First-principles data

We ran r2SCAN on the (100) surface of PdAg3 in Pmmn (11.6 Å film) and found that its electronic DOS in a window of about ±0.2 eV centered on the Fermi energy is 0.257 states/eV per atom.

We ran PBE0 on Y on the Ca site in tetragonal CaCl<sub>2</sub> (1 in 8) and found that its calculated width of the largest electronic gap close to E<sub>F</sub> is 5.484 eV, its calculated highest occupied to lowest unoccupied eigenvalue gap is 1.923 eV, its M<sub>tot</sub> per cell is 1 Bohr magnetons and its maximum local spin moment is 0.519 Bohr magnetons. As measured, undoped CaCl2 (Pnnm) has a band gap of 10.5 eV (single crystal, XPS and quantum yield).

When IrAsSe in P2<sub>1</sub>3 is calculated with HSE06, the strong-absorption edge at α = 10 × 10⁴ cm⁻¹ is 2.902 eV, the 589 nm reflectivity is 35.14 %, the n at 589 nm is 3.911, the 589 nm extinction coefficient is 0.000, the n at 193 nm is 2.319 and the 193 nm extinction coefficient is 2.703.

When the (100) surface plane of CoGe in Pnma (13.4 Å film) is calculated with PBEsol, the surface energy γ is 2.6 J/m^2.

We ran SG4 on the (001) surface of Ti8In in I4/mmm (3.9 Å film) and found that its work function Φ is 3.7 eV.

We ran SCAN+rVV10 on the (110) surface plane of Ti<sub>3</sub>Al<sub>7</sub> in C2/m (3.7 Å film) and found that its work function Φ is 4.3 eV.

When FrTlCl3 in Fm-3m is calculated with PBEsol, the average electron effective mass is 0.27 m₀.

When a neutral Co vacancy (next to 11 Co and 1 Pt) in Co<sub>8</sub>Pt in I4/mmm (27-atom cell, Pt-rich) is calculated with PBEsol, the energy of formation is 2.0 eV.

When a neutral Hf vacancy in HfTaAl4 in F-43m (48-atom cell, from the pure elements) is calculated with HSE06 (remark: doubtful: it includes the strain energy of another functional's geometry), the energy of formation is 2.7 eV.

When VW2Cr3 in P4/mmm is calculated with PBEsol+DMFT, the calculated VBM–CBM gap is 0.0 eV.

When V<sub>5</sub>FeC<sub>2</sub> in Pmn2<sub>1</sub> is calculated with r2SCAN+rVV10, the electronic DOS in a window of about ±0.4 eV centered on the Fermi energy is 0.874 states/eV per atom and the mixing enthalpy with respect to Pnma V<sub>3</sub>C and Pnma Fe<sub>3</sub>C is 40.92 meV atom⁻¹.

We ran TM on a neutral Ga vacancy (site 7 of 8) in a sheet of Ga<sub>4</sub>Te<sub>2</sub>SeS (32-atom cell, from the pure elements) (remark: doubtful: it includes the strain energy of another functional's geometry) and found that its energy of formation is 2.7 eV.

We ran vdW-DF-C09 on PtPd3Ge2Si2 in P4mm and found that its calculated VBM–CBM gap is 0.0 eV.

We ran PBEsol on the (001) surface plane of Hf<sub>4</sub>S in P2/c (5.7 Å film) and found that its work function Φ is 3.4 eV.

When Ag on the Au site in Ba<sub>2</sub>Au in P-3m1 (1 in 9) is calculated with r2SCAN, the substitution energy E<sub>sub</sub> is 1.3 eV.

When a neutral W antisite on the Ta site in TaW<sub>2</sub>Mo in Immm (36-atom cell) is calculated with r2SCAN, the mean radial shift ⟨Δr⟩ of the defect's first neighbours (negative if inward) is -0.019 angstrom and the largest displacement magnitude among host-lattice atoms is 0.024 angstrom.

When a neutral O vacancy (next to 2 B) in stillwellite-type SrBPO<sub>5</sub> (24-atom cell) is calculated with mBEEF, the calculated width of the largest electronic gap close to E<sub>F</sub> is 5.542 eV and the calculated highest occupied to lowest unoccupied eigenvalue gap is 5.542 eV.

When Cu substituting for Si in La2Ni2GeSi in P4mm (1 in 4) is calculated with r2SCAN+rVV10, the substitution energy E<sub>sub</sub> is 1.8 eV.

We ran PBEsol on the (100) surface plane of BaIrRhP<sub>2</sub> in I-4m2 (7.8 Å film) and found that its electronic DOS in a window of about ±0.2 eV centered on the Fermi energy is 0.318 states/eV per atom.

When Cd on the Tl site in KTlI<sub>2</sub> in R-3m (1 in 7) is calculated with HSE06 (remark: doubtful), the maximum local spin moment is 0.553 Bohr magnetons.

We ran LDA on the (100) surface of BaMg2O3 in Immm (5.3 Å film) and found that its ionization energy is 4.4 eV.

We ran HISS on the (110) surface plane of BaCuBi in I4<sub>1</sub>md (6.6 Å film) (remark: doubtful: it includes the strain energy of another functional's geometry) and found that its surface energy γ is 0.5 J/m^2.

We ran HSE06 on KInTe<sub>2</sub> in I-42d and found that its E<sub>f</sub> is -0.8 eV/atom.

We ran PBEsol on a film, in (001) orientation, of MgRuO<sub>4</sub> (about 10 Å thick (on the ordered crystal's own axes)) and found that its work function Φ is 5.7 eV.

We ran HSE06 on the (100) surface of Ni3GeSe4 in I-42m (13.4 Å film) and found that its calculated VBM–CBM gap is 0.0 eV.

We ran optB86b-vdW on W on the vanadium site in L12 VRh<sub>3</sub> (1 in 8) (remark: doubtful: it includes the strain energy of another functional's geometry) and found that its substitution energy E<sub>sub</sub> is 0.5 eV.

When Ga<sub>7</sub>AlSiAs<sub>7</sub> in P1 (close pair) is calculated with r2SCAN+D3(BJ)-ATM (remark: doubtful), the pair interaction energy E<sub>int</sub> (negative values indicate attraction) is -0.016 eV.

We ran r2SCAN+rVV10 on ScTi<sub>2</sub>Co<sub>3</sub> in P4/mmm and found that its electronic DOS in a window of about ±0.4 eV centered on the Fermi energy is 0.440 states/eV per atom, its spin polarisation near the Fermi level is 65.28 % and its maximum local spin moment is 1.297 Bohr magnetons.

We ran LDA on the (001) surface plane of ordered Mg<sub>0.5</sub>Hg<sub>0.5</sub>O in C2/c (8.0 Å film) (remark: doubtful: it includes the strain energy of another functional's geometry) and found that its surface energy γ is 0.5 J/m^2.

We ran r2SCAN+D3(BJ) on an atomically thin sheet of TaPtTe<sub>5</sub> in Cmcm (2 layers) and found that its electronic DOS in a window of about ±0.2 eV centered on the Fermi energy is 0.237 states/eV per atom.

When CaCu<sub>2</sub>S<sub>2</sub> in P-3m1 is calculated with WC, the calculated VBM–CBM gap is 1.0 eV.

We ran OFR2 on Ta substituting for Al in monoclinic AlNbO4 in C2/m (1 in 6) (remark: doubtful: it includes the strain energy of another functional's geometry) and found that its substitution energy E<sub>sub</sub> is 2.4 eV.